Calculated properties

PBEsol ΔSCF on r²SCAN+rVV10 geometries gives a surface Ga atom (bonded to 3 As, and to C of the adsorbate; 0.3 Å below the adsorbate-free surface's top heavy atom) beside intact adsorbed AlMe3 on bare GaAs(110) (coverage 0.74 per nm²) (remark: its lab check passed, but had no case like this; its calibration, in a metal, may not carry over) a binding energy Eb of the gallium 2p3/2 level with respect to the vacuum level of the surface without adsorbates (calibrated to one measured line) of 1121.33 eV. PBEsol + Landauer transport predicts that magnesium at the Σ5 [001](210) symmetrical tilt grain boundary in fcc aluminum (on Al sites, solute coverage 1.12 atoms/nm²) (remark: the same calculation in r2SCAN missed its lab check on pure metals' clean boundaries; may not be converged) has a solute contribution to the specific grain boundary resistance of 0.041 fΩ m², a RA of 0.427 fΩ m², an electron reflection coefficient R (mean) of 38.9 % and a G/A (Landauer) of 0.9116 ×10¹⁵ S/m². PBEsol ΔSCF on r²SCAN+rVV10 geometries predicts that an O atom (in C5H7O2; bonded to C, and to Zr of the surface; accepting an H bond from O) of reacted acetylacetone (enol) (split into C5H7O2 (on Zr) and H (on O)) on pristine monoclinic ZrO2(001) (coverage = 0.93/nm2) (remark: its lab check passed, but had no case like this; the surface is metastable, as it has a lower form; other products may be lower) has a binding energy Eb of the oxygen 1s level with respect to the vacuum level of the surface without adsorbates (calibrated to one measured line) of 537.82 eV and an O 1s relative binding energy (substrate line set to zero) of 2.00 eV. PBEsol on HSE06 geometries gives a complex of a beryllium-for-gallium substitution and a zirconium-for-gallium substitution in β-Ga2O3 (C2/m, monoclinic) (charge +1, spin 1/2, on the Ga site with 4 O at a mean 1.84 Å and the Ga site with 6 O at a mean 2.00 Å, about C1 symmetry, nucleus: Ga with 6 O at 1.91 to 2.11 Å, 2.11 Å from the atom with the most spin) (remark: the isotropic part lacks core polarization) a ⁶⁹Ga isotropic hyperfine coupling of -49.6 MHz and a dipolar hyperfine coupling T(⁶⁹Ga) (A∥ = A_iso + 2T) of -0.91 MHz. r²SCAN gives a vacancy of Y in cubic Y2O3 (Ia-3) (on the Y site with 6 O neighbours at a mean 2.28 Å, net spin 1 μB at charge -2 and 0 μB at charge -3) (remark: one charge is never the lowest (negative U); such energies were too low in their lab check) an Eem for electron capture at q = -2 (vertical, if radiative) of 2.81 eV and an E_opt (vertical), electron photoionization to the conduction band from charge -3 of 4.22 eV. HSE06 predicts that a complex of an aluminum-for-titanium substitution and a gallium-for-titanium substitution in rutile TiO2 (P4_2/mnm, tetragonal) (charge -1, spin 1/2, about C1 symmetry, nucleus: Al with 6 O at 1.86 to 1.96 Å, part of the defect, 1.96 Å from the atom with the most spin) (remark: this charge is never the stable one) has a quadrupole coupling constant CQ(²⁷Al) of -3.19 MHz, an asymmetry parameter of the electric-field-gradient (EFG) tensor of 0.65, a Voronoi spin population of the atom of -0.006 electrons, a s-orbital spin population in the atom's PAW sphere of -0.002 electrons, a PAW-sphere p spin population of the atom of -0.004 electrons and a Nd↑ − Nd↓ in the atom's PAW sphere of -0.001 electrons. PBEsol on HSE06 geometries predicts that a complex of an aluminum-for-hafnium substitution and a nitrogen-for-oxygen substitution in ferroelectric orthorhombic HfO2 (charge +1, spin 1/2, on the O site with 3 Hf at a mean 2.10 Å, about C1 symmetry, nucleus: Hf with 6 O at 2.03 to 2.20 Å and 1 N at 2.34 Å, 2.34 Å from the atom with the most spin) (remark: the electron may be partly the host's own; the isotropic part lacks core polarization) has an A_iso(¹⁷⁷Hf) of -12.9 MHz and a dipolar ¹⁷⁷Hf hyperfine coupling constant T (A∥ = a_iso + 2T) of -0.45 MHz. PBEsol predicts that polar orthorhombic (Pca21) HfO2 with La on 6.25% of the cation sites and compensating vacancies on 1.56% of the O sites ((111) film at +1% biaxial strain, one quasi-random Hf30La2O63 cell, uniform polarization reversal with oxygen crossing the cation planes, through Pbcm) (remark: the same calculation in r2SCAN+rVV10 missed its lab check; real films switch at far lower fields) has an intrinsic switching field from the maximum slope of the energy path, forward of 19.0 MV/cm and a homogeneous-switching coercive field from the path's steepest slope, backward of 18.0 MV/cm. a collision-limit estimate on r²SCAN-D4//PBE0-D3(BJ) gives the gas-phase reaction Rh(C5Me5)(CO)2 → Rh(CO)2 + C5Me5 (remark: not checked against measurements) a log10 of the upper limit to the high-pressure-limit rate constant (s⁻¹) at 200 °C of -18.2, a log10 of the upper limit to the high-pressure-limit rate constant (s⁻¹) at 300 °C of -11.5 and a log10 of the upper limit to the high-pressure-limit rate constant (s⁻¹) at 400 °C of -6.8. r²SCAN molecular dynamics predicts that the recoil ejection of MoN from the surface of N-modified Mo(110) (1.2 N nm⁻² added to the bare surface) (collective kick of the MoN unit (shared ligands in) along the surface normal, outward, 10 Mo–Mo and 3 N–Mo bonds to the surface, Mo at −1.10 Å relative to the highest atom, 0.84 nm² cell, 0 K, one 9.319 eV trajectory, departing species = kicked atoms with ligands that went along, minus any shed) has a sphere-integrated spin magnetization of the escaping fragment at 14.29 fs of 0.00 μB, a sphere-integrated spin magnetization of the escaping fragment at 28.73 fs of 1.95 μB, a sphere-integrated spin magnetization of the escaping fragment at 46.93 fs of 2.97 μB, a sphere-integrated spin magnetization of the escaping fragment at 63.65 fs of 2.91 μB, a sphere-integrated spin magnetization of the escaping fragment at 83.3 fs of 3.18 μB and a sphere-integrated spin magnetization of the escaping fragment at 114.18 fs of 4.34 μB. r²SCAN predicts that diffusion of the pair of substitutional S and a vacancy on Cu sites along the (101)[010] symmetric tilt grain boundary in θ-CuAl2 (remark: not checked against measurements; the defect's lowest form includes an antisite, and might come apart; a path might leave an antisite behind; a lower structure of the clean boundary exists; a lower path may exist) has an energy barrier to migration along [010] of 1.96 eV, an energy barrier to migration along [-101] of 1.96 eV, a migration barrier along the easiest direction, referenced to bulk of 0.66 eV and a migration barrier in the easiest direction minus the bulk's, plus the segregation energy of -0.25 eV. rev-vdW-DF2 predicts that Co(CO)3(NO) adsorbed on Al/Co-terminated CoAl(110) precovered with 4.4 H per nm² (0.91 nm² cell) (remark: this method missed its lab check on clean surfaces; an adsorbed state may be short-lived) has a shift in adsorption energy vs. the clean surface (positive if weaker) of 0.02 eV. optB88-vdW//rev-vdW-DF2 gives atomic I adsorbed on Si-terminated NbSi2(10-12) precovered with 7.8 CH3O per nm² (1.53 nm² cell) (remark: the same calculation in rev-vdW-DF2 missed its lab check on clean surfaces; the surface itself rearranges) an E_ads (negative if bound) of -1.86 eV and a shift in adsorption energy vs. the clean surface (positive if weaker) of 0.91 eV. DLPNO-CCSD(T)/CBS//B3LYP-D4 plus ωB97M-V/SMD solvation gives the aqueous reaction NH2OH + H16OSi10 (SMILES O[SiH]1[SiH]2[SiH2][SiH]3[SiH2][SiH]([SiH2]2)[SiH2][SiH]1[SiH2]3) → H17NO2Si10 (SMILES NO[Si]1(O)[SiH]2[SiH2][SiH]3[SiH2][SiH]([SiH2]2)[SiH2][SiH]1[SiH2]3) + H2 (1 M undissociated species in pure water, implicit solvent only) (remark: checked against only a few measurements) a ΔG at 25 °C of -64.5 kJ mol⁻¹. r²SCAN predicts that a Ga atom (bonded to 5 O; 3.26 Å from the defect) at an O vacancy holding two H (charge 0; as two H on metals; the missing O was bonded to 3 Ga; nearest metals Ga at 1.8 Å, Ga at 2.1 Å, Ga at 2.2 Å, Ga at 3.1 Å and Zn at 3.4 Å) in amorphous gallium zinc oxide with an atomic Ga:Zn ratio of 5:1 (remark: not checked against measurements; a learned potential made the glass; with the core hole its sign may differ) has a Ga 1s BE shift (initial state only) vs. mean Ga BE of the defect-free film of 0.11 eV and an initial-state ΔBE(Ga 1s) vs. the same atom without the defect of 0.03 eV. r²SCAN+rVV10 predicts that a single W adatom at a close-packed step of Ta(110) (remark: this method missed its lab check on metal adatoms; the slab's magnetism may be an artefact) has an E_ads at the step foot (vs. free atom, negative = bound) of -7.547 eV.